Crystal & Space group & System & expt. & Method & Remark & Result \\
\hline
ScPd₂Ga₂ & #164 & - & - & r2SCAN & - & density of states N(E) averaged over approximately EF ± 0.2 eV 0.304 states/eV per atom; intraband plasma frequency ωp (isotropic average) 5.008 eV; ħω_p,ab 4.168 eV; ωp ∥ c 6.363 eV; bulk resistivity × MFP, directional mean 15.33 10⁻¹⁶ Ω m²; resistivity–mean free path product in the basal plane 22.33 10⁻¹⁶ Ω m² \\
Hf₃PtSe₈ & #164 & +0.8% biaxial strain in the (0001) plane & - & HSE06+D3(BJ) & - & computed Eg 0.4 eV \\
wurtzite MgTe & P63mc & +1.5% biaxial strain in the (0001) plane & unstrained MgTe (β, wurtzite, P63mc): band gap 3.49 eV (direct) & PBEsol & - & computed Eg 2.2 eV \\
KLi₃TiS₄ & #215 & - & - & PET-MAD-S 1.6+D3(BJ) (machine-learned potential) & - & polycrystalline longitudinal elastic wave velocity vl 4.511 km/s; polycrystalline transverse sound velocity 1.953 km/s; Debye temperature from elastic wave velocities 225.5 K \\
Cs₂MgI₂Cl₂ & #139 & -1.5% uniaxial strain along [100] & - & HSE06 & - & computed Eg 4.5 eV \\
NaCaP & F-43m & - & - & PBEsol & doubtful & harmonic average of the effective mass of holes over crystal directions 3.347 m0 \\
CrAu₄ & #12 & - & - & HISS & - & magnetic moment 0.0 μB per atom \\
CsKH₂S₂ & #6 & - & - & evGW@r2SCAN & - & computed minimum direct band gap 6.389 eV \\
KC2N2Br & C2/m & - & - & r2SCAN & - & ⟨ε∞⟩ 2.385; direction-averaged n(0) 1.544 \\
MgPb₃SnS₅ & #160 & - & - & rev-vdW-DF2 & doubtful: it includes the strain energy of another functional's geometry & formation energy -0.8 eV atom⁻¹ \\
In2Al2As3Sb & R3m & - & - & PBEsol & - & C44 23.99 GPa; ν (Hill average) 0.296; Vickers hardness (empirical model) 4.084 GPa; polycrystalline longitudinal elastic wave velocity vl 4.379 km/s; polycrystalline transverse sound velocity 2.358 km/s; Debye temperature from elastic wave velocities 261.6 K \\
t-ZrO₂ & - & -1% biaxial strain in the (100) plane & unstrained ZrO2 (tetragonal, P42/nmc): band gap 5.8 eV & GW (G0W0@PBEsol) & - & computed Eg 5.6 eV \\
NaPtPS₄ & #140 & at 1.5 GPa & - & r2SCAN & without LO-TO splitting & highest Γ-point phonon frequency 580 cm^-1 \\
ordered CrSn₀.₅Ge₁.₅ & #38 & - & - & r2SCAN & - & formation energy 0.4 eV atom⁻¹ \\
Ba₃Sr₃B₂P₂O₆ & #187 & - & - & PBEsol & - & formation energy -2.3 eV atom⁻¹ \\
BiSb₃Se₆ & #6 & - & - & r2SCAN+D3(BJ) & - & V/N 28 Å³ per atom \\
SnCoGe & F-43m & - & - & AM05 & - & lowest zone-centre optic mode frequency (negative when imaginary) 158.8 cm^-1 \\
AlY₂LuO₆ & #156 & - & - & MACE-MPA-0 (machine-learned potential) & without LO-TO splitting & highest Γ-point phonon frequency 678 cm^-1 \\
LiCa2PO & P4/mmm & - & - & MACE-MPA-0 (machine-learned potential) & - & lowest zone-centre optic mode frequency (negative when imaginary) 86.81 cm^-1 \\
KAgPtF₆ & #149 & on the lattice of RbAgPtF6 & - & HSE06 & - & computed Eg 4.2 eV \\
La₂PdCu & #38 & - & - & MACE-MPA-0 (machine-learned potential) & - & lowest zone-centre optic mode frequency (negative when imaginary) 63.53 cm^-1 \\
Pt₃TeS₃Se₂ & #156 & - & - & LDA & - & density of states N(E) averaged over approximately EF ± 0.2 eV 0.203 states/eV per atom \\
NbWB & #63 & - & - & r2SCAN & - & density of states N(E) averaged over approximately EF ± 0.2 eV 0.299 states/eV per atom; bulk resistivity × MFP, directional mean 15.68 10⁻¹⁶ Ω m² \\
Sc₅C & #166 & - & - & HSE06 & without LO-TO splitting & highest Γ-point phonon frequency 515 cm^-1 \\